Crystal & System & Functional & Remark & Result \\
\hline
(2×1)-reconstructed Si(100) surface with one H per dimer atom, to which 1.7 HCl per nm² are then added & recoil ejection of SiH2 from the surface, SiH2 group with 2 Si–Si bonds to the solid and its Si at 1.82 Å below the outermost atom, launched as a whole with 6.457 eV along the outward normal, 1.18 nm² surface cell, T = 0 K, single trajectory & r²SCAN molecular dynamics & - & net potential-energy increase ΔE_p after 206.84 fs 5.47 eV; net potential-energy increase ΔE_p after 284.62 fs 5.38 eV \\
graphite(0001) slab & one impact of a neutral 30 eV Ar atom, normally incident, aimed 0.70 Å from one top-layer C atom and 0.72 Å from another, substrate temperature 0 K, depths relative to the highest substrate atom, negative above it & r²SCAN molecular dynamics & one trajectory, not a mean & net potential-energy increase ΔE_p after 71 fs 19.44 eV; net potential-energy increase ΔE_p after 96.4 fs 14.18 eV; net potential-energy increase ΔE_p after 118 fs 13.26 eV; net potential-energy increase ΔE_p after 137.3 fs 9.49 eV; net potential-energy increase ΔE_p after 156.9 fs 9.12 eV; net potential-energy increase ΔE_p after 198.5 fs 12.08 eV \\
bare Pt(111) slab & one impact of a neutral 6.8 eV Xe atom, incident axis tilted 30° from the surface normal, two top-layer Pt atoms 1.76 and 1.02 Å off axis, slab T = 0 K, depth from the top host atom (+ below, − above) & r²SCAN molecular dynamics & one trajectory, not a mean & net potential-energy increase ΔE_p after 1.3 fs -0.06 eV; net potential-energy increase ΔE_p after 24 fs -0.11 eV; net potential-energy increase ΔE_p after 44.4 fs -0.13 eV; net potential-energy increase ΔE_p after 64.9 fs 0.12 eV; net potential-energy increase ΔE_p after 86.5 fs 1.73 eV; net potential-energy increase ΔE_p after 96.5 fs 2.55 eV \\
bare W(100) slab & one impact of a neutral 25 eV He atom, incidence along the surface normal, impact parameter 0.70 Å with respect to first-layer W and 1.57 Å with respect to W at 1.5 Å depth, surface temperature 0 K, depth counted downward from the top host atom & r²SCAN molecular dynamics & one trajectory, not a mean & net potential-energy increase ΔE_p after 10.8 fs 4.02 eV; net potential-energy increase ΔE_p after 12.8 fs 2.87 eV; net potential-energy increase ΔE_p after 18.9 fs 2.75 eV; net potential-energy increase ΔE_p after 25 fs 3.11 eV; net potential-energy increase ΔE_p after 31.4 fs 0.53 eV; net potential-energy increase ΔE_p after 37.2 fs 0.42 eV \\